Relaxed structures from a DFT study of F on O's site next to Lu on Hf's site in HfO2 (P21/c)

They can include metastable forms and reference structures, such as a clean host or a free molecule. Learned potentials proposed many of the starting structures, and made any amorphous part.

A periodic cell (FHf47LuO95, charge -1, net moment 1 μB), relaxed in HSE06:
144
Lattice="-4.2489 10.3633 -5.2169 4.2489 10.3633 5.2169 11.0918 -5.1816 -5.2374" pbc="T T T"
Lu 7.692 5.313 -8.908
O 6.102 6.548 -7.904
O 6.593 3.792 -7.711
O 6.651 9.031 -7.727
O 8.474 0.867 -7.041
O 3.344 6.04 -7.029
O 8.519 6.097 -6.995
O 8.474 11.247 -7.034
Hf 5.075 4.973 -6.753
Hf 5.089 10.135 -6.757
Hf 7.295 2.37 -6.315
Hf 7.302 7.544 -6.31
Hf 2.187 7.557 -6.316
O 9.026 -1.716 -6.039
O 3.898 3.467 -6.019
O 9.019 3.462 -6.05
O -1.207 8.642 -6.028
O 3.913 8.63 -6.033
O 9.001 8.668 -5.99
O 10.9 -3.883 -5.391
O 10.847 1.255 -5.354
O 5.735 1.255 -5.342
O 0.631 6.435 -5.347
O 5.734 6.427 -5.32
O 10.857 6.44 -5.335
O 0.625 11.62 -5.336
O 5.737 11.604 -5.344
O 10.841 11.594 -5.34
O 6.218 3.923 -5.121
O 1.11 9.106 -5.115
O 6.212 9.102 -5.109
O 8.046 1.718 -4.428
O 2.935 6.903 -4.423
O 8.034 6.912 -4.401
O 2.945 12.064 -4.438
O 8.034 12.074 -4.433
F -2.127 12.162 -4.402
Hf 9.764 2.808 -4.156
Hf 9.743 13.152 -4.158
Hf -0.314 13.326 -4.161
Hf 9.778 -2.389 -4.144
Hf 4.65 2.813 -4.139
Hf -0.451 7.988 -4.135
Hf 4.654 7.988 -4.137
Hf 9.758 7.986 -4.139
Hf 4.641 13.169 -4.15
Hf 6.877 0.204 -3.708
Hf 11.993 0.208 -3.698
Hf 1.769 5.405 -3.707
Hf 6.865 5.391 -3.702
Hf 11.985 5.397 -3.712
Hf 1.75 10.585 -3.697
Hf 6.865 10.573 -3.704
Hf 11.979 10.576 -3.721
Hf 6.867 15.757 -3.709
O 8.596 -0.885 -3.438
O 3.466 4.303 -3.402
O 8.595 4.317 -3.438
O -1.532 9.508 -3.412
O 3.481 9.493 -3.42
O 8.585 9.492 -3.409
O 3.475 14.667 -3.429
O 8.582 14.675 -3.429
O 5.306 1.328 -2.737
O 10.413 1.335 -2.742
O 0.195 6.512 -2.726
O 5.307 6.517 -2.723
O 10.423 6.511 -2.73
O 0.215 11.74 -2.72
O 5.309 11.699 -2.734
O 10.414 11.673 -2.742
O 5.3 16.882 -2.739
O 5.783 -1.336 -2.505
O 5.786 3.842 -2.533
O 10.898 3.848 -2.52
O 0.671 3.854 -2.512
O 0.725 9.027 -2.487
O 5.788 9.03 -2.503
O 10.901 9.022 -2.51
O 0.71 14.241 -2.472
O 5.786 14.21 -2.508
O 7.626 0.838 -1.833
O 2.485 0.877 -1.769
O 7.615 6.037 -1.808
O 2.505 6.054 -1.811
O 12.739 6.062 -1.829
O 2.517 11.243 -1.815
O 7.615 11.239 -1.812
O 2.498 16.42 -1.817
Hf 4.206 15.334 -1.551
Hf 4.217 -0.21 -1.519
Hf -0.906 4.977 -1.522
Hf 4.231 4.974 -1.502
Hf 9.332 4.96 -1.539
Hf 4.22 10.149 -1.534
Hf 9.333 10.148 -1.536
Hf -0.89 10.16 -1.534
Hf -0.914 15.321 -1.515
Hf 1.299 2.422 -1.158
Hf 6.451 2.357 -1.12
Hf 11.532 2.376 -1.105
Hf 1.332 7.556 -1.086
Hf 6.447 7.554 -1.095
Hf 11.557 7.555 -1.098
Hf 1.32 12.732 -1.089
Hf 6.436 12.745 -1.095
Hf 1.315 17.918 -1.091
O 8.206 3.412 -0.853
O 3.059 3.452 -0.795
O 13.224 3.481 -0.821
O 3.045 8.65 -0.8
O 8.162 8.646 -0.812
O 3.043 13.827 -0.812
O 9.987 6.438 -0.126
O 4.879 6.484 -0.13
O 4.874 11.627 -0.127
O 5.548 3.898 0.025
O 0.178 19.399 0.049
O 0.265 3.918 0.104
O 10.467 3.927 0.101
O 0.241 9.105 0.115
O 5.358 9.125 0.103
O 10.47 9.102 0.1
O 0.241 14.276 0.118
O 5.353 14.293 0.103
O 2.078 6.891 0.801
O 7.172 6.922 0.797
O 12.306 6.891 0.781
O 2.079 12.073 0.794
O 7.176 12.09 0.806
O 2.061 17.273 0.806
Hf 3.792 7.989 1.08
Hf 8.887 7.987 1.076
Hf 3.78 13.176 1.059
Hf 5.962 5.395 1.505
Hf 6.007 10.578 1.515
O 2.612 9.491 1.812
O 7.729 9.511 1.803
O 2.614 14.678 1.802
O 2.54 4.247 1.879
O 4.411 6.533 2.51
O 4.449 11.714 2.471
O 4.931 9.041 2.704
Hf 3.356 10.139 3.696

A periodic cell (FHf47LuO95, charge +1, net moment 1 μB), relaxed in HSE06:
144
Lattice="-4.2489 10.3633 -5.2169 4.2489 10.3633 5.2169 11.0918 -5.1816 -5.2374" pbc="T T T"
Lu 7.684 5.278 -8.952
O 6.173 6.544 -7.872
O 6.609 3.81 -7.702
O 6.644 9.05 -7.732
O 8.478 0.888 -7.049
O 3.35 6.046 -7.03
O 8.604 6.182 -6.954
O 8.467 11.19 -7.021
Hf 5.064 10.162 -6.765
Hf 5.064 4.964 -6.745
Hf 7.29 2.374 -6.314
Hf 2.19 7.565 -6.321
Hf 7.192 7.618 -6.273
O 9.032 8.526 -6.115
O 9.03 -1.713 -6.032
O 3.9 3.455 -6.027
O 8.995 3.536 -6.032
O 3.918 8.637 -6.033
O -1.221 8.657 -6.013
O 10.901 -3.887 -5.387
O 10.84 11.589 -5.353
O 5.735 1.253 -5.35
O 10.849 1.252 -5.349
O 0.631 6.44 -5.347
O 5.703 6.428 -5.307
O 10.872 6.409 -5.336
O 0.613 11.641 -5.331
O 5.721 11.612 -5.343
O 6.21 3.926 -5.106
O 1.103 9.119 -5.12
O 6.212 9.107 -5.118
O 8.052 1.723 -4.436
O 2.919 6.917 -4.412
O 8.005 6.92 -4.405
F -2.125 12.131 -4.376
O 2.922 12.095 -4.422
O 8.021 12.085 -4.435
Hf 9.732 13.146 -4.161
Hf 9.775 -2.385 -4.145
Hf 4.644 2.803 -4.141
Hf 9.758 2.814 -4.145
Hf -0.46 7.983 -4.14
Hf 4.631 7.983 -4.124
Hf 9.756 7.952 -4.147
Hf -0.337 13.235 -4.126
Hf 4.653 13.17 -4.145
Hf 6.869 0.213 -3.719
Hf 11.989 0.208 -3.713
Hf 1.758 5.402 -3.715
Hf 6.859 5.392 -3.688
Hf 11.994 5.392 -3.702
Hf 1.769 10.578 -3.708
Hf 6.863 10.581 -3.701
Hf 11.972 10.573 -3.724
Hf 6.872 15.76 -3.713
O 8.598 9.497 -3.472
O 8.591 -0.871 -3.436
O 3.468 4.305 -3.413
O 8.582 4.313 -3.418
O -1.542 9.494 -3.36
O 3.486 9.512 -3.428
O 3.491 14.689 -3.432
O 8.597 14.685 -3.435
O 5.304 1.333 -2.733
O 10.42 1.341 -2.743
O 0.194 6.511 -2.727
O 5.29 6.515 -2.711
O 10.415 6.512 -2.737
O 0.188 11.712 -2.722
O 5.3 11.699 -2.729
O 10.412 11.682 -2.747
O 5.306 16.887 -2.74
O 5.788 -1.328 -2.511
O 5.776 3.845 -2.498
O 10.893 3.85 -2.523
O 0.665 3.853 -2.516
O 0.752 9.01 -2.486
O 5.784 9.028 -2.51
O 10.9 9.019 -2.523
O 0.703 14.219 -2.51
O 5.792 14.209 -2.512
O 2.479 0.879 -1.767
O 7.608 0.87 -1.827
O 2.498 6.027 -1.81
O 7.604 6.043 -1.799
O 12.735 6.058 -1.829
O 2.49 11.223 -1.805
O 7.615 11.229 -1.826
O 2.514 16.422 -1.814
Hf 9.336 10.146 -1.555
Hf 4.212 -0.208 -1.528
Hf -0.914 4.983 -1.528
Hf 4.216 4.965 -1.529
Hf 9.329 4.968 -1.533
Hf -0.77 10.087 -1.509
Hf 4.219 10.151 -1.527
Hf -0.891 15.323 -1.535
Hf 4.232 15.335 -1.539
Hf 1.29 2.425 -1.166
Hf 6.449 2.373 -1.108
Hf 11.537 2.372 -1.11
Hf 1.353 7.528 -1.08
Hf 6.44 7.564 -1.096
Hf 11.56 7.56 -1.101
Hf 1.335 12.738 -1.078
Hf 6.436 12.736 -1.096
Hf 1.316 17.918 -1.086
O 3.049 3.445 -0.776
O 8.162 3.45 -0.822
O 13.232 3.461 -0.84
O 3.063 8.624 -0.809
O 8.165 8.643 -0.828
O 3.043 13.829 -0.818
O 4.878 6.438 -0.108
O 9.997 6.443 -0.126
O 4.868 11.621 -0.125
O 0.173 19.395 0.045
O 0.268 3.913 0.111
O 5.383 3.944 0.109
O 10.463 3.923 0.093
O 0.262 9.079 0.113
O 5.362 9.114 0.102
O 10.475 9.11 0.09
O 0.21 14.271 0.096
O 5.353 14.292 0.098
O 2.08 6.889 0.814
O 7.187 6.931 0.798
O 12.316 6.894 0.785
O 2.07 12.088 0.8
O 7.174 12.084 0.801
O 2.058 17.271 0.801
Hf 3.799 7.985 1.081
Hf 8.91 8 1.07
Hf 3.779 13.175 1.062
Hf 6.041 5.431 1.523
Hf 6.006 10.575 1.517
O 2.625 4.286 1.795
O 2.62 9.494 1.8
O 7.729 9.506 1.805
O 2.605 14.679 1.8
O 4.435 6.505 2.504
O 4.444 11.71 2.471
O 4.927 9.028 2.701
Hf 3.354 10.139 3.687

A periodic cell (FHf47LuO95), relaxed in HSE06:
144
Lattice="-4.2489 10.3633 -5.2169 4.2489 10.3633 5.2169 11.0918 -5.1816 -5.2374" pbc="T T T"
Lu 7.679 5.3 -8.901
O 6.101 6.551 -7.9
O 6.587 3.789 -7.702
O 6.673 9.036 -7.739
O 8.49 11.24 -7.056
O 8.475 0.869 -7.043
O 3.342 6.037 -7.028
O 8.522 6.099 -7.001
Hf 5.095 10.137 -6.76
Hf 5.072 4.972 -6.747
Hf 7.292 2.366 -6.312
Hf 7.303 7.544 -6.315
Hf 2.194 7.562 -6.319
O 9.031 -1.714 -6.039
O 3.901 3.462 -6.018
O 9.013 3.462 -6.041
O -1.208 8.646 -6.028
O 3.916 8.635 -6.037
O 9.015 8.663 -6.019
O 10.904 -3.883 -5.39
O 10.854 1.251 -5.351
O 5.733 1.253 -5.339
O 0.636 6.438 -5.346
O 5.735 6.43 -5.317
O 10.866 6.438 -5.343
O 0.614 11.638 -5.331
O 5.727 11.616 -5.35
O 10.844 11.592 -5.349
O 6.216 3.922 -5.104
O 1.11 9.117 -5.121
O 6.216 9.108 -5.12
O 8.048 1.716 -4.425
O 2.936 6.91 -4.422
O 8.039 6.91 -4.408
F -2.117 12.131 -4.402
O 2.924 12.094 -4.421
O 8.035 12.068 -4.446
Hf 9.763 2.809 -4.153
Hf 9.738 13.149 -4.157
Hf 9.779 -2.389 -4.144
Hf 4.652 2.806 -4.138
Hf -0.453 7.992 -4.136
Hf 4.658 7.986 -4.144
Hf 9.763 7.985 -4.15
Hf -0.336 13.238 -4.123
Hf 4.653 13.167 -4.146
Hf 6.879 0.209 -3.707
Hf 11.995 0.212 -3.717
Hf 1.764 5.411 -3.713
Hf 6.87 5.396 -3.7
Hf 11.986 5.395 -3.715
Hf 1.762 10.57 -3.695
Hf 6.868 10.571 -3.708
Hf 11.982 10.576 -3.722
Hf 6.873 15.759 -3.713
O 8.599 -0.878 -3.43
O 3.47 4.308 -3.41
O 8.588 4.311 -3.426
O -1.537 9.503 -3.407
O 3.489 9.503 -3.429
O 8.588 9.489 -3.42
O 3.49 14.688 -3.431
O 8.582 14.673 -3.43
O 5.312 1.332 -2.728
O 10.424 1.331 -2.747
O 0.195 6.517 -2.727
O 5.3 6.516 -2.721
O 10.422 6.51 -2.737
O 0.205 11.73 -2.728
O 5.307 11.695 -2.737
O 10.414 11.671 -2.745
O 5.304 16.885 -2.74
O 5.789 -1.331 -2.509
O 5.779 3.845 -2.496
O 10.895 3.847 -2.52
O 0.672 3.855 -2.517
O 0.727 9.032 -2.489
O 5.79 9.026 -2.508
O 10.904 9.02 -2.519
O 0.701 14.232 -2.505
O 5.789 14.205 -2.511
O 2.488 0.882 -1.773
O 7.62 0.859 -1.817
O 7.611 6.046 -1.804
O 2.501 6.051 -1.816
O 12.74 6.062 -1.834
O 2.507 11.232 -1.811
O 7.617 11.237 -1.82
O 2.514 16.42 -1.808
Hf 4.215 -0.21 -1.526
Hf -0.907 4.979 -1.526
Hf 4.214 4.973 -1.533
Hf 9.335 4.969 -1.539
Hf -0.899 10.149 -1.528
Hf 4.224 10.15 -1.534
Hf 9.336 10.147 -1.544
Hf -0.898 15.324 -1.519
Hf 4.232 15.334 -1.537
Hf 1.294 2.424 -1.166
Hf 6.457 2.365 -1.107
Hf 11.542 2.372 -1.114
Hf 1.332 7.561 -1.088
Hf 6.443 7.562 -1.096
Hf 11.563 7.557 -1.105
Hf 1.332 12.735 -1.083
Hf 6.443 12.738 -1.096
Hf 1.316 17.927 -1.083
O 3.05 3.457 -0.777
O 8.163 3.452 -0.825
O 13.225 3.479 -0.825
O 3.056 8.64 -0.808
O 8.162 8.646 -0.813
O 3.05 13.826 -0.821
O 4.881 6.442 -0.115
O 9.991 6.443 -0.129
O 4.878 11.621 -0.129
O 0.271 3.915 0.103
O 5.384 3.947 0.112
O 10.46 3.925 0.094
O 0.241 9.1 0.114
O 5.362 9.113 0.103
O 10.478 9.108 0.095
O 0.251 14.277 0.106
O 5.357 14.294 0.1
O 0.176 19.393 0.051
O 2.084 6.892 0.796
O 7.189 6.929 0.799
O 12.308 6.894 0.78
O 2.081 12.077 0.792
O 7.178 12.088 0.805
O 2.062 17.275 0.805
Hf 3.793 7.991 1.079
Hf 8.912 8 1.073
Hf 3.783 13.175 1.058
Hf 6.038 5.434 1.528
Hf 6.009 10.577 1.515
O 2.621 4.276 1.808
O 2.615 9.49 1.807
O 7.733 9.509 1.803
O 2.617 14.679 1.798
O 4.448 6.526 2.497
O 4.449 11.714 2.468
O 4.93 9.042 2.705
Hf 3.356 10.141 3.695
